C20H20F6O4PS12 (space group P-1) (at 0.5 GPa) was studied in r2SCAN+D3(BJ), where its change in volume equals -3.305 %.
Within HSE06, AgZn2GaO4 (space group I-42m) (at 8 GPa) is found to have a change in volume of -5.503 %.